Crystal, System, Functional, Remark, Result
cubic diamond (C), "K diffusing interstitially, path: the lowest for long-range travel, charge +1", DD-r2SCAN, -, migration energy 2.54 eV
C54 TiSi2, "V_Ti-mediated Sn_Ti diffusion, path: the lowest for long-range travel along one line", GGA-PBEsol, not checked against measurements, migration energy 4.11 eV
diffusion of the Sc self-interstitial along the coincidence interface of Al3Sc(111) with two sheets of graphene, "surface cell ratio 3:16, relative rotation 30°, residual graphene strain 1.8% / 1.8%", r2SCAN+rVV10, the same calculation in r2SCAN missed its lab check; an idealized interface, "migration activation energy E_a,m parallel to [10-1] 0.93 eV; migration activation energy E_a,m parallel to [-12-1] 0.93 eV"
MnP-type NiSi, "V_Ni-mediated Cr_Ni diffusion, path: the lowest for long-range travel along one line", RPBE, not checked against measurements, migration energy 2.09 eV